## ordered Mg0.5Zn0.5O(11-20) (P3m1), 8.2 Å thick layer
GGA-PBE results
γ_surf: 1.10 J m-2

## Ni-Au-Sn compound NiAuSn8 (C222), (010) face, 11.6 Å thick layer
r²SCAN results
γ_surf: 0.38 J m-2

## titanium niobium germanide TiNbGe4 (F222), (110) face, 8.6 Å thick layer
PET-OMAD-S (machine-learned potential) results
γ_surf: 1.97 J m-2

## CsZrBr3 (P63/mmc), (10-10) surface, 6.9 Å film
WC results
remark: doubtful: it includes the strain energy of another functional's geometry
γ_surf: 0.12 J m-2

## Co-Al compound CoAl2 (I4/mmm), (001) face, 4.1 Å thick layer
GGA-PBEsol results
γ_surf: 1.69 J m-2

## InAl2AsSb2(010) (Cm), 4.4 Å thick layer
PET-OMat-S+D3(BJ) (machine-learned potential) results
γ_surf: 0.61 J m-2

## CoNi2Si6 (I4/mmm), (100) surface, 5.7 Å film
r²SCAN results
γ_surf: 1.73 J m-2

## wurtzite GaN (P63mc), (10-10) surface, 5.5 Å film
MACE-MPA-0+D3(BJ) (machine-learned potential) results
γ_surf: 1.78 J m-2